Simulation summary

[r2SCAN+SOC] Cu3SbSe4 (I-42m), Pd substituting for Sb, 1 in 4: density of states within about 0.4 eV of the Fermi energy = 0.416 states/eV per atom
[HSE06 hybrid DFT] (0 1 0) AgGeSiP3 surface (Cm, monoclinic), 3.8 Å film: ionisation energy = 5.7 eV
[HSE06 hybrid DFT] ordered Hf1.5Zr0.5N (P-3m1, trigonal): density of states within about 0.4 eV of the Fermi energy = 0.481 states/eV per atom
[rVV10] Au2Ag7InSn2 (Amm2, orthorhombic), neutral silver vacancy (next to 8 Ag and 4 Au), 36-atom cell, from the pure elements (remark: doubtful: it includes the strain energy of another functional's geometry): defect formation energy = 0.6 eV
[r2SCAN+rVV10] (1 1 0) CoPt2Ge4 surface (C2/m, monoclinic), 9.5 Å film: γ_surf = 1.5 J m⁻²
[r2SCAN+rVV10] L12 TaRh3, tantalum-site copper, 1 in 8: ΔE_sub = 3.1 eV
[r2SCAN meta-GGA] CaCu2O4 (I41/a): a-axis lattice constant = 5.717 Å, unit-cell edge length c = 9.425 Å
[PET-OMat-S+D3(BJ) (machine-learned potential)] Rb2NaCrCl6 (Fm-3m), Ti substituting for Cr, 1 in 4: ΔE_sub = -2.0 eV
[HSE06 hybrid DFT] (11-20) TaSnSe2 surface (P-6m2, hexagonal), 10.2 Å film (remark: doubtful: it includes the strain energy of another functional's geometry): γ_surf = 0.9 J m⁻²
[r2SCAN meta-GGA] MgPrPtIn3 (Pmma, orthorhombic): density of states within about 0.4 eV of the Fermi energy = 0.595 states/eV per atom, spin polarization around the Fermi energy = 69.73 %, max. atomic spin moment ms = 2.173 μB
[DFT (PBEsol)] Gd3AlO6 (Cmc2_1, orthorhombic), neutral copper interstitial defect, 40-atom cell, from the pure elements: defect formation energy = 4.1 eV
[r2SCAN+SOC] SnPtGe (F-43m, cubic), germanium-site aluminum, 1 in 8 (remark: doubtful: it includes the strain energy of another functional's geometry): ΔE_sub = -1.2 eV
[DFT-LDA] Mg3Cd2HgS6 (Cm), neutral S vacancy (site 3 of 6), 36-atom cell, from the pure elements (remark: doubtful: it includes the strain energy of another functional's geometry): defect formation energy = 3.8 eV
[r2SCAN+D4+SOC] (0 0 1) Bi5Se8 surface (F-43m, cubic), 6.0 Å film: work function Φ = 5.2 eV
[HISS] ScGe (Pnma, orthorhombic), germanium-site lead, 25% Pb: density of states within about 0.4 eV of the Fermi energy = 0.370 states/eV per atom
[r2SCAN+SOC] (1 0 0) VIr8 surface (I4/mmm, tetragonal), 8.1 Å film: work function Φ = 4.8 eV